{"compound": "EuTa2O6", "space_group": "P4/mmm", "method": "r²SCAN", "plasma frequency [eV]": 1.15, "rms Fermi velocity [×10⁵ m/s]": 1.54, "resistivity times mean free path [×10⁻¹⁶ Ω m²]": 133, "lowest plasma frequency [eV]": 0.20, "highest plasma frequency [eV]": 1.40, "resistivity times mean free path along best axis [×10⁻¹⁶ Ω m²]": 103}